Computed values

In2Ga4As5Sb (P3m1), +2% uniaxial strain along [11-20] | DFT (PBE) | energy relative to the unstrained cell 2.625 meV/atom | uniaxial stress, positive in tension 1.487 GPa
intermetallic WMo7 (P2/m), +2.4% shear strain between [001] and [010] | PET-OMat-S (machine-learned potential) | energy relative to the unstrained cell 3.063 meV/atom | shear stress 2.571 GPa
CuPt-ordered Ga2PAs (R3m), +1.5% biaxial strain in the (0001) plane | GFN1-xTB (tight binding) | energy relative to the unstrained cell 4.088 meV/atom | mean in-plane stress, positive in tension 1.875 GPa
Cu2FeSnS4 (copper iron tin sulfide) (Fmm2), +1% uniaxial strain along [100] | MACE-MPA-0 (machine-learned potential) | energy relative to the unstrained cell 0.398 meV/atom | uniaxial stress, positive in tension 0.636 GPa
intermetallic NiPt (P-6m2), +2.4% uniaxial strain along [0001] | vdW-DF-C09 (remark: doubtful) | energy relative to the unstrained cell 7.655 meV/atom
ZnSnPAs (I2_12_12_1), -1% biaxial strain in the (001) plane | DFT (PBE) | energy relative to the unstrained cell 1.514 meV/atom | mean in-plane stress, positive in tension -0.953 GPa
Co2NiSi6 (cobalt nickel silicide) (P-3m1), -2.4% uniaxial strain along [0001] | MACE-MPA-0 (machine-learned potential) | energy relative to the unstrained cell 6.494 meV/atom | uniaxial stress, positive in tension -6.796 GPa
PtNiGeSi (Pmn2_1), +2.25% biaxial strain in the (100) plane | MACE-MPA-0 (machine-learned potential) | energy relative to the unstrained cell 5.990 meV/atom | mean in-plane stress, positive in tension 2.962 GPa
rock-salt lead(II) selenide, +1.6% biaxial strain in the (110) plane, other dimensions held | GFN1-xTB (tight binding) | energy relative to the unstrained cell 9.126 meV/atom | mean in-plane stress, positive in tension 3.376 GPa
LuZn3PAs2 (P-6m2), +0.5% uniaxial strain along [0001] | PET-OMAD-S (machine-learned potential) | energy relative to the unstrained cell 0.316 meV/atom | uniaxial stress, positive in tension 0.804 GPa
SnSi3 (tin silicide) (R3m), +1.5% biaxial strain in the (0001) plane | PET-OMAD-S (machine-learned potential) | energy relative to the unstrained cell 4.686 meV/atom | mean in-plane stress, positive in tension 2.086 GPa
Cd3ZnS3Se (Pm), +1.5% uniaxial strain along [010] | Stillinger-Weber (force field) | energy relative to the unstrained cell 1.714 meV/atom | uniaxial stress, positive in tension 1.537 GPa
BiSbTe3, sheet, -0.75% biaxial strain in its plane | PBE+D3 | energy relative to the unstrained cell 0.999 meV/atom | mean in-plane stress, positive in tension -0.648 N/m
SiGe (Cm), +0.8% uniaxial strain along [010] | Tersoff (force field) | energy relative to the unstrained cell 0.609 meV/atom | uniaxial stress, positive in tension 1.146 GPa
Ti2NbVO8 (titanium niobium vanadium oxide) (Cm), -1% biaxial strain in the (001) plane | PET-OMat-S+D3(BJ) (machine-learned potential) | energy relative to the unstrained cell 2.660 meV/atom | mean in-plane stress, positive in tension -3.367 GPa
CoPd (P3m1), +1.5% uniaxial strain along [1-100] | MACE-MPA-0 (machine-learned potential) | energy relative to the unstrained cell 1.798 meV/atom | uniaxial stress, positive in tension 2.838 GPa